Calculated properties

We ran DFT-PBE on the carbon(111) surface (No. 227) (6.2 Å film with H-terminated surfaces) and found that its IP is 3.8 eV.

When the (001) surface of gamma-SnF2 (P41212) (12.4 Å film) is calculated with DFT-HSE06, the EA is 1.9 eV.

We ran DFT-PBEsol on a Cl_Te center (next to 3 Ge and 3 Sb) in a sheet of GeSb2SeTe3 (1 of 12 replaced) (remark: doubtful) and found that its work function is 4.2 eV.

When a neutral Bi_Sb center (site 2 of 3) in BiSb3Te6 (No. 8) (30-atom supercell) is calculated with PBE+D3(BJ), the mean radial displacement of the defect's first coordination shell (positive outward) is 0.047 angstrom and the largest displacement magnitude among host-lattice atoms is 0.077 angstrom.

We ran DFT-HSE06 on ScCu2InO4 (No. 164) and found that its calculated energy band gap is 2.2 eV.

We ran DFT (LDA) on the CuAuSn(001) surface (No. 139) (film 6.4 angstroms in thickness) and found that its calculated energy band gap is 0.0 eV.

When Pb substituting for Ga (site 3 of 4) in Ga6P5As (R3) (1 in 12) is calculated with SevenNet-0+D3(BJ) (machine-learned potential), the ΔE_sub is 1.8 eV.

When a neutral Li_i center in SnSiGe2 (No. 25) (32-atom supercell, referenced to the pure elements) is calculated with DFT-PBEsol (remark: doubtful), the formation energy is -0.2 eV.